Task: estimate the rev-vdW-DF2 result for Sb at the S position (site 1 of 7) in ordered MoVS3.5Se0.5 [No. 1] (1 of 14 replaced) (remark: doubtful: it includes the strain energy of another functional's geometry).
Answer: substitution energy E_sub 2.05 eV